Hf0.5Zr0.5O2:Sr (Pca2₁, 3.12% cation-site substitution, 1.56% of O sites vacant for charge balance), epitaxially strained to the (001) plane of the polar phase at -2% biaxial strain, in its own lowest-energy orientation, single Zr16Hf15SrO63 SQS by r2SCAN (remark: not checked against measurements) -> pseudocubic short-axis length 4.956 angstrom, intermediate axis length of the pseudocubic unit cell 5.172 angstrom, largest pseudocubic lattice parameter 5.298 angstrom
excess Sb atom in non-crystalline TiN, initial guess: largest voids, structure relaxed, mean across sites by PBEsol on r2SCAN geometries (remark: the same calculation in r2SCAN missed its lab check; a learned potential made the glass; other atoms move most in some hops; some hops don't start from their lowest state; the glass settled further at some sites; an estimate, as the glass settled further at some sites; single hops understate the barrier to diffusion) -> solution energy at the saddle point of the lowest-barrier hop, relative to bulk Sb 3.99 eV
reaction Zr(cyclo[CCHCHCHCH])Cl3* → ZrCl3* + cyclo[CCHCHCHCH]* on Al-terminated D023-ZrAl3(110) by harmonic transition-state theory on optB88-vdW//rev-vdW-DF2 (remark: the same calculation in rev-vdW-DF2 missed its lab check on barriers) -> log10 k_f(200 °C) in s⁻¹ 0.0, log10 k_f(300 °C) in s⁻¹ 2.6, log10 k_f(400 °C) in s⁻¹ 4.4, log10 k_b (s⁻¹ per site, unit coverages) at 300 °C 9.3
In-Ga-Zn oxide (amorphous, 5:1:6 metal atomic ratio), Zn atom (bonded to 3 O; to 4 O without the defect; 1.68 Å from the defect) at an O vacancy (charge 0; the missing O was bonded to 4 Zn; nearest metals Zn at 1.6 Å, Zn at 1.6 Å, Zn at 1.7 Å, Zn at 2.1 Å and Ga at 3.5 Å) by LAK on r2SCAN geometries (remark: such values missed their lab check; a learned potential made the glass) -> ⁶⁷Zn quadrupolar coupling constant C_Q 10.1 MHz
MoP (molybdenum monophosphide) (No. 187), Pt_Mo by r2SCAN (remark: not checked against measurements) -> heat of solution of platinum (references: bulk Pt and bulk Mo) 2.14 eV
an extra Hf atom in amorphous W4N, relaxed from the largest voids, mean over sites by r2SCAN (remark: this method missed its lab check; a learned potential made the glass; the glass settled further at some sites; single hops understate the barrier to diffusion) -> smallest single-jump activation barrier 3.19 eV, solution energy at the saddle point of the lowest-barrier hop, relative to bulk Hf 3.06 eV
(100)-oriented MgO with a clean surface, reaction MgCl2* + PEt3(g) → MgCl2(PEt3)* at a top Mg atom (originally bonded to 5 O), cell area 1.41 nm² by ωB97M-V//r2SCAN+rVV10 (remark: not checked against measurements; a state may be metastable) -> ΔE_uptake of the ligand -1.02 eV
In-Ga-Zn oxide (amorphous, 3:2:1 metal atomic ratio), Ga atom (neighbours O at 1.85, 1.85, 1.86 and 1.89 Å; nearest metal Ga at 3.21 Å; 2.63 Å from the defect) at interstitial H (charge +1; as a hydroxyl; nearest metals Zn at 2.4 Å, In at 2.5 Å, Zn at 2.5 Å, Ga at 2.6 Å and Zn at 2.7 Å) by LAK on r2SCAN geometries (remark: such values missed their lab check; a learned potential made the glass) -> gallium-71 quadrupolar coupling C_Q 12.4 MHz, η (EFG) 0.30
the aqueous cleavage of the Si-O bond of Si(OH)2-O in the ring Si(OH)2O(SiH2O) (a cluster model of strained SiO2) by HF with HCl, 3 further explicit waters, etchant at 1 mol/L, its parts already together, associative path by PBE0-D3(BJ)/SMD//B3LYP-D4 (remark: this method missed its lab check) -> overall free-energy barrier ΔG‡ (25 °C, largest climb from the reactants or any earlier minimum) 29.3 kJ mol⁻¹, per-bond log10 TST rate (rate in s⁻¹) for 1 M preassociated etchant at T = 25 °C 7.7
adsorbate-free Ir(111), Si atom (in a molecule with no bond to the surface; bonded to 3 H and N) of intact adsorbed SiH3(NiPr2), adsorbed at a surface density of 0.98 × 10¹⁴ per cm² by r2SCAN+rVV10 (remark: at best metastable, as a reacted form is lower) -> minimum bond distance r_min(Si–H) 1.48 angstrom, maximum Si–H bond length 1.49 angstrom, Si–N bond length 1.72 angstrom, Δz above the uppermost heavy atom of the adsorbate-free surface 6.1 angstrom
bare Mo(110), C atom (bonded to H, 2 C and Mg; one of 2 alike) of intact adsorbed MgCp2, coverage 0.89 per nm² by r2SCAN ΔSCF on r2SCAN+rVV10 geometries (remark: not checked against measurements; partly dissociated, with a bond stretched by over 18%) -> core-level C 1s binding-energy shift (relative to C bonded to H, 2 C and Mg in gaseous MgCp2, after adding the adsorbate-free surface's work function) -0.74 eV, initial-state part of the C 1s shift (relative to C bonded to H, 2 C and Mg in gaseous MgCp2, after adding the adsorbate-free surface's work function) 1.79 eV
Ag atom at the coherent Ir/Ru interface with Ir(111) ∥ Ru(0001), interfacial solute density of one atom per 0.77 nm², 1:1 surface cells in coincidence at 0°, ruthenium layer strained by 0.5% and 0.5% by r2SCAN (remark: not checked against measurements; an idealized interface, with no sites tried inside the Ru; the conductor would break within itself first) -> surface segregation energy of the solute at the Ru fracture surface relative to a substitutional site in bulk Ir (negative = favorable) -1.42 eV